I-covered Al(100) at a coverage of 12.6 I atoms/nm², starting from the clean surface, reaction I(g) → I(surface), periodic surface cell, 1.27 nm² in area by r2SCAN+rVV10 (remark: this method missed its lab check; a lower structure may exist; a rebuilt layer, which a real surface needn't reach) → mean reaction energy (from zero up to this coverage) -2.34 eV
Cl-covered Au(100) at a coverage of 11.9 Cl atoms/nm², starting from the clean surface, reaction Cl(g) → Cl(surface), periodic surface cell, 1.34 nm² in area by r2SCAN+rVV10 (remark: this method missed its lab check; a rebuilt layer, which a real surface needn't reach) → mean reaction energy (from zero up to this coverage) -2.33 eV
fluorinated monoclinic ZrO₂(001), with 7.5 bridging F per nm², after replacing 0.9 O per nm² by 2 F each, reaction O(surface) + 2 HF(g) → 2 F(surface) + H2O(g), periodic surface cell, 1.07 nm² in area by RPA@PBEsol//r2SCAN+rVV10 (remark: not checked against measurements; a rebuilt layer, which a real surface needn't reach) → mean reaction energy (from zero up to this coverage) -1.59 eV
initially bare rutile GeO2(110), after replacing 1.9 O per nm² by 2 F each, reaction O(surface) + 2 HF(g) → 2 F(surface) + H2O(g), 1.07 nm² cell by HSE06//r2SCAN+rVV10 (remark: not checked against measurements; sensitive to the slab's thickness) → mean reaction energy (from zero up to this coverage) -1.39 eV, mean reaction energy (from 0.9 per nm² up to this coverage) -1.41 eV
initially bare monoclinic HfO2(-111), after adsorbing 6.9 HCl per nm², reaction HCl(g) → HCl(surface, split or whole), 1.31 nm² cell by RPBE//r2SCAN+rVV10 (remark: not checked against measurements; a rebuilt layer, which a real surface needn't reach) → mean reaction energy (from 5.3 per nm² up to this coverage) 0.19 eV
rearranged form of amorphous InGaZnO4 with OH, after adsorbing 6.9 HCl per nm², reaction HCl(g) → HCl(surface, split or whole), 1.16 nm² cell by RPBE//r2SCAN+rVV10 (remark: not checked against measurements; a rebuilt layer, which a real surface needn't reach; one patch of a glass that a learned potential made) → mean reaction energy (from zero up to this coverage) -0.89 eV, mean reaction energy (from 5.2 per nm² up to this coverage) -0.69 eV
hydrogen-terminated diamond(100) (2×1), a single H on every dimer atom, after 2.0 HCl per nm² have adsorbed, reaction HCl(g) → HCl(surface, split or whole), periodic surface cell, 1.01 nm² in area by HSE06//r2SCAN+rVV10 (remark: r2SCAN+rVV10 missed its lab check on metals; a rebuilt layer, which a real surface needn't reach) → mean reaction energy (from zero up to this coverage) 0.59 eV, mean reaction energy (from 1.0 per nm² up to this coverage) -0.12 eV
rearranged form of fluorinated α-Al2O3(1-102), with terminal F and bridging F, after adsorbing 4.9 HF per nm², reaction HF(g) → HF(surface, split or whole), 1.22 nm² cell by rev-vdW-DF2//r2SCAN+rVV10 (remark: not checked against measurements; a rebuilt layer, which a real surface needn't reach) → mean reaction energy (from zero up to this coverage) -1.28 eV, mean reaction energy (from 3.3 per nm² up to this coverage) -0.95 eV
initially bare α-MoO3(010), after replacing 1.5 O per nm² by S, reaction O(surface) + H2S(g) → S(surface) + H2O(g), periodic surface cell, 1.29 nm² in area by RPBE//r2SCAN+rVV10 (remark: not checked against measurements; the slab may be too thin) → mean reaction energy (from zero up to this coverage) 0.05 eV, mean reaction energy (from 0.8 per nm² up to this coverage) 0.04 eV
I-covered Si(100) at 1.7 I atoms/nm², starting from the clean p(2×2) buckled-dimer surface, reaction I(g) → I(surface), periodic surface cell, 1.18 nm² in area by HSE06//r2SCAN+rVV10 (remark: r2SCAN+rVV10 missed its lab check on metals) → mean reaction energy (from zero up to this coverage) -2.88 eV
4H-SiC(000-1) with each top C singly capped by H, 12.2 H per nm² of which are replaced by Cl, reaction H(surface) + 1/2 Cl2(g) → Cl(surface) + 1/2 H2(g), periodic surface cell, 0.98 nm² in area by rev-vdW-DF2//r2SCAN+rVV10 (remark: r2SCAN+rVV10 missed its lab check on metals; a rebuilt layer, which a real surface needn't reach; on the hexagonally stacked one of this polytype's two terraces) → mean reaction energy (from zero up to this coverage) -0.24 eV
Br-covered Rh(111) at a coverage of 4.0 Br atoms/nm², starting from the clean surface, reaction Br(g) → Br(surface), periodic surface cell, 0.75 nm² in area by r2SCAN+rVV10 (remark: this method missed its lab check; r2SCAN+rVV10's magnetism here may be an artefact) → mean reaction energy (from zero up to this coverage) -3.57 eV